Simulation summary

crystal & case & method & remark & quadrupole coupling C_Q of ¹⁷O [MHz] & field-gradient asymmetry η \\
\hline
amorphous InGaZnO$_{4}$ (a-InGaZnO$_{4}$) & O atom (bonded to 1 In, 1 Ga and 2 Zn; to 2 In and 2 Zn without the defect; 3.63 Å from the defect) at an O vacancy (charge 0; the missing O was bonded to 2 In, 1 Ga and 1 Zn; nearest metals In at 2.1 Å, Zn at 2.2 Å, In at 2.3 Å, Ga at 2.4 Å and Zn at 3.3 Å) & DFT-r2SCAN & such values missed their lab check; a learned potential made the glass & -1.56 & 0.19 \\